DFT results

compound, symmetry, case, theory, remark, result
N2O on TiN(111) with surface NH groups at full coverage in the next nitrogen lattice positions, -, "molecular adsorbate, areal density 1.08 nm⁻²", r2SCAN+rVV10, an idealized termination, Bader net charge on the adsorbed molecule or its fragments -0.02 e; work function shift upon adsorption 0.01 eV
amorphous In-Ga-Zn oxide (In:Ga:Zn = 3:1:1), -, "O atom (bonded to 2 In and 2 Zn; 3.38 Å from the defect) at an O vacancy holding one H (charge -1; as H on metal; the missing O was bonded to 2 In and 1 Zn; nearest metals Ga at 1.1 Å, Zn at 1.8 Å, Zn at 2.0 Å, In at 3.3 Å and Zn at 3.4 Å)", HSE06 on r2SCAN geometries, "such values missed their lab check; a learned potential made the glass; it may ionize in a larger cell; metals trap two of the electrons, and in HSE06 such forms are almost never as stable as charge +1", electric quadrupole coupling constant C_Q of the O-17 nucleus 2.73 MHz
oxygen interstitial (O_i) in amorphous Ga-Zn oxide with Ga:Zn = 1:5, -, "at a site where it relaxes in charge state 0 to a peroxide ion, with O–Zn bonds of 2.03, 2.04 and 2.06 Å on one O and 1.93 and 2.10 Å on the other", r²SCAN, "a learned potential made the glass; not checked against measurements, and a related check on crystals missed; the RPA puts such levels lower in energy; one site in one model", E_c − ε(0/2-) 0.72 eV
bare Rh(111) facet, -, "reaction BCl3 → BCl2* + Cl* (dissociative adsorption), 0.99 nm² slab cell", r2SCAN+rVV10, r2SCAN+rVV10's magnetism here may be an artefact, "change in activation energy on including ZPE, with the adsorbed state as the initial state -0.02 eV; ZPE correction to the transition state energy, referenced to the separated reactants -0.03 eV; ZPE correction to the adsorption energy of the unreacted adsorbed state 0.00 eV; zero-point energy correction to the reaction energy from the separated reactants to the product -0.02 eV"
aqueous cleavage of the Si-O bond of Si(OH)3-OB(OH)3⁻ (a cluster model of borosilicate glass) by water, -, "associative route in pure H₂O, 3 explicit waters in addition to the reactants", ωB97M-V/C-PCM//B3LYP-D4, this method missed its lab check, "largest free energy barrier at 25 °C measured from the reactants or any preceding minimum 118.1 kJ/mol; log₁₀(k_TST/s⁻¹) per bond (pure H₂O, 25 °C) -7.9"
Si, -, "H at a substitutional site, growth conditions chosen to minimise the dopant's formation energy, chemical potentials of -0.71 eV (H) and 0 eV (Si) referenced to the elements", r2SCAN with HSE06 band edges, the defect may not keep this charge in a larger cell; an unsure finite-size correction; not checked against measurements, E_form at the VBM (q = -3) 8.03 eV
hafnium zirconium oxide (HfZrO4), #7, "interstitial Mg diffusion, an ordered alloy, path: the lowest for long-range travel along one line, charge +2", HSE06, a rival form or path lies close; not checked against measurements, "ΔV_m (> 0 if the migration barrier rises under compression) -1.6 Å3; slope of migration energy vs. tensile biaxial strain in the (001) plane 45 meV/%; dE_m/dε (uniaxial stress ∥ [100], tensile ε > 0) 12 meV/%"
low quartz (SiO2), -, "pair made of Sn on the Si site and Ge on the Si site, charge 0, atom: Sn with 4 O at 1.91 to 1.92 Å, part of the defect", r2SCAN ΔSCF, "such values missed their lab check, which had only other elements", Sn 3d core-level shift with respect to Sn_Si in the 0 charge state -0.05 eV; Sn 3d initial-state CLS vs. Sn_Si (q = 0) -0.01 eV; core-hole screening contribution to the Sn 3d binding-energy shift with respect to substitutional Sn_Si with charge 0 -0.04 eV
amorphous In-Ga-Zn oxide (In:Ga:Zn = 3:1:2), -, "In atom (neighbours O at 2.03, 2.10, 2.11 and 2.13 Å; nearest metal Zn at 2.99 Å; 2.29 Å from the defect) at an O vacancy (charge +1; the missing O was bonded to 3 In; nearest metals In at 2.1 Å, In at 2.3 Å, In at 3.0 Å, Zn at 3.4 Å and Zn at 3.4 Å)", LAK on r2SCAN geometries, not checked against measurements; a learned potential made the glass; it may ionize in a larger cell; the isotropic part lacks core polarization; this form is never the stable one in HSE06, ¹¹⁵In hyperfine tensor average (A_xx + A_yy + A_zz)/3 383 MHz; ¹¹⁵In hyperfine coupling tensor principal component (smallest in magnitude) 364 MHz; ¹¹⁵In hyperfine interaction along the principal axis of second-strongest coupling 369 MHz; principal value of A(¹¹⁵In) with the largest magnitude 414 MHz
a parallel bilayer of MoSe2 in AbA BcB stacking, -, "sites lettered from the bottom, anions in capitals, in an applied vertical field D/ε0, positive upward, atoms held fixed", HSE06 on r2SCAN+rVV10 geometries, not checked against measurements, out-of-plane electronic polarizability per unit area divided by ε_0 (slope of potential step vs. field) 11.05 Å
a-HfO2 slab with 6.7 surface OH per nm², -, "reaction O-[C6H11]* + HfCp(NMe2)3 → O-Hf(C5H5)(NMe2)2* + [C6H11]NMe2 (HfCp(NMe2)3 = (cyclopentadienyl)tris(dimethylamido)hafnium) at a full inhibitor layer of 3-hexyne (bound by hexyne + H* → C6H11*; 2.5 per nm²), lateral cell area: 1.19 nm²", r2SCAN+rVV10, not checked against measurements; a higher saddle may lie on the way; an unconfirmed saddle; one patch of a glass that a learned potential made, E_TS − E(separated reactants) 1.51 eV; barrier height measured from the adsorbed state 2.28 eV
zinc-blende GaAs, F-43m, "Li on Ga's site, charge -2, no free-carrier scattering, 1e20 defects/cm³, 300 K, relaxation-time approximation", HSE06 (partly with r2SCAN force constants) + T-matrix and Boltzmann transport, "the same calculation in r2SCAN missed its lab check on dopants that give free carriers; the defect's scattering is probably a little low; the change in the bonds probably reaches beyond the atoms calculated; from a small supercell, whose images affect the defect strongly", frequency at which the cumulative κ_L reaches 50% of its total 1.4 THz; Λ_ph at 50% cumulative κ_ph 230 nm
"HfO2, tetragonal, S.G. P42/nmc, 12.5% of cation sites occupied by Ti", -, "no applied stress, one SQS realization with cell contents Hf28Ti4O64", r2SCAN+rVV10, "not checked against measurements; the tetragonal cell is distorted, and is tetragonal only on average", "min(a_pc, b_pc, c_pc) 5.019 Å; length of the middle pseudocubic axis 5.041 Å; longest pseudocubic lattice parameter 5.207 Å"
"fluorinated ZnO(10-10) in the wurtzite structure, 11.9×10¹⁴ F/cm²", -, "ligand transfer F* + TiCl4 → Cl* + TiFCl3, which hands Cl to a top Zn atom (originally bonded to 4 F and 1 O), lateral cell area of 1.34 nm²", HSE06-D3(BJ)//r2SCAN+rVV10, "r2SCAN+rVV10 missed its lab check on barriers; a higher saddle may lie on the way; a ligand has nearly transferred in the adsorbed state; a lower path may exist; the barrier may be largely the molecule's release from another site; the saddle covers only part of the step; the surface is metastable, as it has a lower form", barrier height measured from the adsorbed state 0.82 eV
Ru(0001) slab with an ordered (2×2) overlayer of O adatoms in threefold hcp positions (¼ monolayer), -, "Ru atom (bonded to 8 C) of intact adsorbed RuCpEt(CO)2, adsorbed at an areal density of 0.99/nm²", r2SCAN ΔSCF on r2SCAN+rVV10 geometries, "not checked against measurements; at best metastable, as a reacted form is lower; less sure for a transition metal in a compound", "core-level Ru 3d5/2 binding-energy shift (relative to Ru bonded to 8 C in gaseous RuCpEt(CO)2, after adding the adsorbate-free surface's work function) -1.37 eV; initial-state part of the Ru 3d5/2 shift (relative to Ru bonded to 8 C in gaseous RuCpEt(CO)2, after adding the adsorbate-free surface's work function) 1.54 eV; final-state (screening) part of the Ru 3d5/2 shift (relative to Ru bonded to 8 C in gaseous RuCpEt(CO)2, after adding the adsorbate-free surface's work function) -2.91 eV"
(010) surface of YF3, -, "ligand transfer F* + SiHCl(CH3)2 → Cl* + SiHF(CH3)2, which hands Cl to a top Y atom (originally bonded to 8 F), lateral cell area of 1.66 nm²", transition-state theory on r2SCAN+rVV10, this method missed its lab check on barriers, "log10 of the rate per empty site in s⁻¹ for gas-phase reactant at 1 Torr crossing the barrier at 150 °C -2.2; log10 of the rate per empty site in s⁻¹ for gas-phase reactant at 1 Torr crossing the barrier at 250 °C -1.7; log10 of the rate per empty site in s⁻¹ for gas-phase reactant at 1 Torr crossing the barrier at 350 °C -1.4; common logarithm of the elementary-step rate constant in s⁻¹ at 150 °C, referenced to the adsorbed state 3.2; common logarithm of the elementary-step rate constant in s⁻¹ at 250 °C, referenced to the adsorbed state 4.9; common logarithm of the elementary-step rate constant in s⁻¹ at 350 °C, referenced to the adsorbed state 6.0"
CH3NH adsorbed on Al/Sc-terminated Al3Sc(111), -, -, rev-vdW-DF2, -, shortest N–Al bond length between adsorbate and surface 1.97 Å; shortest N–Sc bond length between adsorbate and surface 2.25 Å; internal C-H bond length of the adsorbate 1.10 Å; internal C-N bond length of the adsorbate 1.48 Å; internal N-H bond length of the adsorbate 1.03 Å
β-Si3N4, -, "pair made of P on the Si site and B on the Si site, charge -1, spin 1/2, about C1 symmetry, nucleus: P with 4 N at 1.67 to 1.79 Å, part of the defect and with the most spin", r2SCAN on HSE06 geometries, this charge is never the stable one, Voronoi spin population of the atom 0.357 electrons
aqueous [Ga(C6H4O2)(OH)(H2O)3] complex, -, "octahedral, singlet, ligand bound by 2 phenolic O; ligand, in any protonation state: catecholate", B3LYP-D4/C-PCM with no outer waters, -, r(O–H) for the most positive H 0.972 Å; E_ZPE 455.1 kJ/mol; Ga coordination number 6
cubic diamond (C), -, Au interstitial, DD-RSH-CAM, the guest may have taken a host atom's site, "nearest-neighbour Au–C distance, charge state +2 1.91 Å; nearest-neighbour Au–C distance, charge state +1 1.90 Å; nearest-neighbour Au–C distance, charge state 0 1.87 Å; nearest-neighbour Au–C distance, charge state -1 1.87 Å"
the reaction SiH3Cl* → SiH2Cl* + H* on Mo(111), -, -, r2SCAN+rVV10//rev-vdW-DF2, the same calculation in rev-vdW-DF2 missed its lab check; it probably has a faster way to split, barrier height from the adsorbed reactant to the transition state 0.03 eV; transition-state energy referenced to the vapor-phase reactant -2.14 eV
aluminum nitride (AlN), -, "N-on-Al antisite, charge -3, spin 1/2, about C1 symmetry, nucleus: Al with 4 N at 1.81 to 1.90 Å, 2.89 Å from the atom with the most spin", HSE06, "the sign means little, as η is near 1", ²⁷Al C_Q 4.38 MHz; EFG asymmetry parameter η 0.94
gas-phase DI process e⁻ + Si(OSiH3) → Si + SiH3O⁺ + 2e⁻ accompanied by isomerization of the fragment ion, -, -, B2GP-PLYP-D3(BJ)//ωB97X-D3(BJ), not checked against measurements, thermochemical onset at 0 K 11.37 eV
the gas-phase reaction Rh(CO)4 → Rh(CO)3 + CO, -, -, PBE0-D3(BJ), -, "R(Rh-C_LG) in the reactant, LG = leaving group 1.929 Å; total Wiberg-Mayer bond order to the leaving ligand 0.75; relaxed force constant (1/compliance constant) of the scissile bond 210 N/m; sum of Bader atomic charges over the leaving ligand in the reactant -0.12 e; ΔE_elec for dissociation into unrelaxed fragments 129 kJ/mol"
amorphous Ga-Zn oxide (Ga:Zn = 1:1), -, "Ga atom (bonded to 4 O; 3.41 Å from the defect) at an O vacancy holding two H (charge 0; as two H on metals; the missing O was bonded to 2 Ga and 2 Zn; nearest metals Ga at 1.9 Å, Zn at 2.3 Å, Zn at 2.7 Å, Zn at 3.0 Å and Ga at 3.0 Å)", LAK on r2SCAN geometries, such values missed their lab check; a learned potential made the glass, quadrupole interaction constant C_Q of the ⁷¹Ga nucleus 19.3 MHz
"wz-AlN:Zn,Ta with 33.3% Zn and 16.7% Ta as percentages of all cation sites", -, "no applied stress, one SQS realization with cell contents Al24Zn16Ta8N48", HSE06, the same calculation in r2SCAN+rVV10 missed its lab check; linear only in small strains, electromechanical coupling coefficient k_t² 16.8 %
the gas-phase dissociative electron attachment e⁻ + BH2(OMe) → BH2⁻ + OCH3, -, -, PBE0-D3(BJ)//ωB97X-D3(BJ), not checked against measurements; a ground state's spin is unsure, thermochemical onset at 0 K 5.39 eV
Σ51 (551)[1-10] symmetric tilt grain boundary in fluorite NiSi2, -, -, r²SCAN, -, minimum Ni-Ni distance 2.96 Å; minimum Ni-Si distance 2.23 Å; minimum Si-Si distance 2.34 Å
MoSi2, I4/mmm, "randomly placed Si atoms on Mo sites, 3.2 per 100 lattice sites, or 10% of the Mo sites", r2SCAN on PBEsol geometries, -, approximate Mo share of the projected DOS at the Fermi level 68 %; approximate Si share of the projected DOS at the Fermi level 32 %
clean C54-TiSi2(001) relative to a-SiO2 with a surface coverage of 4.1 OH nm⁻², -, "initial uptake of MoCl5 after the inhibitor butylphosphonic acid (100 Pa; a full layer wherever it stays), at 10 Pa precursor", transition-state theory on rev-vdW-DF2//r2SCAN+rVV10 (no better than guessing on published processes), "this method missed its lab check on sticking probabilities; first steps on ideal surfaces, not a film's selectivity; one patch of a glass that a learned potential made; the limits are for a further step that takes 1 s or no time; the slab has a lower form; this approach missed its lab check on selectivity; uptake on SiO2 is rough", "lower bound on log10 of the TiSi2(001):SiO2 uptake-rate ratio at 250 °C 0.6; upper estimate of the log10 relative uptake rate, TiSi2 (001) versus SiO2, at 250 °C 5.7"
bare α-Al2O3(0001), -, "band of the antisymmetric deformation of CH3 bonded to Si (mixed with the antisymmetric deformation of CH3 bonded to N; 6 modes per cell) at the reacting site after the step SiMe3(NMe2) → SiMe3* + NMe2*, 1.4 nm² cell", r2SCAN+rVV10, such values missed their lab check in r2SCAN+rVV10; the product may have lower forms, harmonic freq. (intensity-weighted avg.) 1448 cm^-1; harmonic band position after H → D exchange 1044 cm^-1
amorphous InGaZnO4 of low density (4.75 g/cm³), -, "O atom (bonded to 2 In and 1 Ga at 1.85 to 2.16 Å), defect-free, quenched sample 7", r²SCAN, such values missed their lab check; a learned potential made the glass, electric quadrupole coupling constant C_Q of the O-17 nucleus 5.29 MHz; EFG asymmetry parameter η 0.32